Ru3 Zn1 Zr4 [Pmmm]
functional: r2SCAN
unscreened free-carrier plasma energy ħω_p: 3.90 eV
lowest principal unscreened plasma frequency: 3.17 eV
position of the lowest plasmon resonance: 12.94 eV
localised surface plasmon Q factor (−ε<sub>1</sub>/ε<sub>2</sub>) for 633 nm light: 0.01
total solar absorptance of an opaque surface: 43 %
luminous transmittance T<sub>lum</sub> for a 10 nm thin film: 21 %

Al1 Cd1 Gd3 S7 [P6<sub>3</sub>]
functional: r2SCAN
Weiss temperature: -5.7 K

ordered Ta<sub>0.5</sub>Nb<sub>0.5</sub>B<sub>2</sub> [Immm]
functional: r2SCAN
mean Ta Bader volume: 11.4 Å³
mean Nb Bader volume: 11.3 Å³
mean B Bader volume: 8.1 Å³

As4 Hf1 Ni3 Pd1 Ti2 [Pm]
functional: r2SCAN
E<sub>f</sub>: -0.76 eV/atom